Ru(0001) with a quarter monolayer of atomic oxygen adsorbed at hcp hollows in a (2×2) arrangement, surface Ru atom (bonded to 9 Ru, and to F of the adsorbate; 1.2 Å below the adsorbate-free surface's top heavy atom) beside intact adsorbed TaF5, coverage 0.99 per nm² / r²SCAN+rVV10 / shortest Ru–Ru bond length 2.57 Å / upper end of the Ru–Ru bond-length range 2.73 Å / Ru(surface)-F(adsorbate) bond distance 2.22 Å